formula, case, theory, remark, "gas permeation barrier, taken as the maximum insertion energy along the easiest path through the glass with respect to the free gas [eV]", "percolation barrier for diffusion through the glass, measured from the deepest site [eV]"
densified amorphous SiO2, "one CO2 molecule, at one cell's bottleneck, in a ring of 9 Si and 9 O atoms, centred 1.95 Å from the nearest atom of the undisturbed glass, closest contact C to O 2.35 Å", PBE0-D3(BJ) on r²SCAN+rVV10 geometries, not checked against measurements; the glass is a bond-switching model, 1.43, 1.59